Q: What does PBEsol with a finer k-mesh on r2SCAN+rVV10 geometries give for a short-circuited VN(001)/KNbO3(001)/VN(001) heterostructure with KNbO3 in the tetragonal P4mm phase (16 cation planes thick, ending in NbO2 below and KO above, rock-salt VN strained to fit the film, started as one domain, polarized away from the top interface) (remark: the same calculation in HSE06 missed its lab check; sensitive to the k-mesh; carriers spilled into the film in r2SCAN+rVV10, so barriers and fields reflect a pinned band edge, not the interface)?
A: The electron Schottky barrier height with polarization pointing away from the interface is -0.45 eV, the n-type SBH (polarization into the interface) is -0.18 eV, the depth of the valence-band maximum below the electrode Fermi level (P away from the interface) is 2.01 eV and the hole injection barrier at the electrode to which the polarization points is 1.73 eV.

Q: What does PBEsol with a finer k-mesh on r2SCAN+rVV10 geometries give for a shorted FeCAP made of (001)-oriented Pca21 Hf0.5Zr0.5O2 and (100)-oriented, oxygen-terminated IrO2 electrodes (8 cation planes thick, ordered alloy, rutile IrO2 strained to fit the film, abrupt single-domain model, polarization counted from cubic fluorite, with 1/2 O added for each outermost cation at its top interface, polarized toward the top interface) (remark: the same calculation in HSE06 missed its lab check; an electrode reconstructed)?
A: The electron Schottky barrier height with polarization pointing away from the interface is 3.20 eV, the n-type SBH (polarization into the interface) is 3.88 eV, the depth of the valence-band maximum below the electrode Fermi level (P away from the interface) is 0.88 eV and the hole injection barrier at the electrode to which the polarization points is 0.20 eV.

Task: estimate the spin-polarized r2SCAN+rVV10 on geometries relaxed without spin result for a shorted capacitor of tetragonal (P42/nmc) Hf0.5Zr0.5O2 (100) between RuAl(110) electrodes (8 cation planes thick, ordered alloy, clamped to the polar phase's lattice, pseudocubic indices, fourfold axis in the plane along the polar phase's long axis, CsCl-type RuAl strained to fit the film, abrupt single-domain model) (remark: the same calculation in HSE06 missed its lab check).
Answer: average electron Schottky barrier of the top and bottom interfaces 1.29 eV and ΦBp (mean of top and bottom interfaces) 3.56 eV

Q: What does r2SCAN+rVV10 give for the TiN/AlN/TiN stack in short circuit ((0001)-oriented wurtzite film, Ti-terminated (111) electrodes) (8 cation planes thick, rock-salt TiN strained to fit the film, abrupt single-domain model, with 2/3 N added for each outermost cation at its top interface, polarized toward the top interface) (remark: the same calculation in HSE06 missed its lab check)?
A: The electron Schottky barrier height with polarization pointing away from the interface is 2.12 eV, the n-type SBH (polarization into the interface) is 2.96 eV, the depth of the valence-band maximum below the electrode Fermi level (P away from the interface) is 2.83 eV and the hole injection barrier at the electrode to which the polarization points is 1.99 eV.